Calculations on orthorhombic Mn2N (space group Pbcn, no. 60) (opposite spins on successive (100) layers) with optB88-vdW yield a density of states N(E) averaged over approximately E_F ± 0.4 eV of 1.335 states/eV per atom and a largest atomic spin magnetic moment of 0.000 Bohr magnetons. Experimentally, Mn2N (orthorhombic, Pbcn) has an ordered moment of 1.6 μB (for Mn, 120 K).
Calculations on trigonal Al2MgGeO6 (space group P-3m1, no. 164) with LDA (remark: doubtful: it includes the strain energy of another functional's geometry) yield a heat of formation of -2.76 eV/atom.
With r2SCAN, we obtain for rhombohedral InLaSeTe (space group R3m, no. 160) a second-order elastic constant C13 of 18.51 GPa, a second-order elastic constant C33 of 38.82 GPa, a second-order elastic constant C44 of 17.97 GPa, a VRH Poisson's ratio of 0.261, an isotropic aggregate V_P of 3.007 km/s and a polycrystalline shear wave velocity of 1.711 km/s.
With PBEsol, we obtain for monoclinic Pb6S2SeTe3 (space group C2/m, no. 12) (+0.75% (001) biaxial strain) a median optical transition energy of 2.149 eV, a strain energy per atom of 0.695 meV/atom and a mean in-plane stress σ_∥ (positive = tensile) of 0.510 GPa.
Calculations on cubic GaRh (space group P213, no. 198) (+2% (001) biaxial strain, out-of-plane dimension fixed) with PET-MAD-S 1.6 (machine-learned potential) yield a strain energy per atom of 11.86 meV/atom and a mean in-plane stress σ_∥ (positive = tensile) of 6.429 GPa.
With PBEsol, we obtain for tetragonal AgEuTeF (space group P4/nmm, no. 129) a largest atomic spin magnetic moment of 6.638 Bohr magnetons.
Calculations on tetragonal Al4In2LuY (space group P4/mmm, no. 123) with LDA+U yield a density of states N(E) averaged over approximately E_F ± 0.2 eV of 0.401 states/eV per atom.
With r2SCAN+D3(BJ), we obtain for orthorhombic TiSe3 (space group Cmcm, no. 63) a density of states N(E) averaged over approximately E_F ± 0.2 eV of 0.064 states/eV per atom.